Calculated properties

| Compound | System | Functional | E_HOMO − E_vac (atom side) [eV] | E_LUMO vs. vacuum level on the side with the atom [eV] |
|---|---|---|---|---|
| Au adatom on free-standing 1H-WS2 monolayer with a WS_3 vacancy cut from the upper face, one W removed with three of its S neighbours | adsorption from the upper side, 77 sheet atoms per supercell | HSE06+rVV10 on r²SCAN+rVV10 geometries | -5.69 | -4.96 |